When CoSi (P213) is calculated with RPBE + defect scattering theory (remark: not checked against measurements; only the initial slope, as a whole at.% may add far less; the functionals differ widely), the residual resistivity per at.% of excess Co (dilute limit, with Co on Si's site as the compensating defect) is 165 μΩ cm.